amorphous In-Ga-Zn oxide (In:Ga:Zn = 2:1:3) by HSE06 (remark: a learned potential made the glass; not checked against measurements) => average conduction-band electron effective mass 0.243 m₀
amorphous In-Ga-Zn oxide (In:Ga:Zn = 1:1:2) by TASK (remark: a learned potential made the glass; not checked against measurements) => average conduction-band electron effective mass 0.299 m₀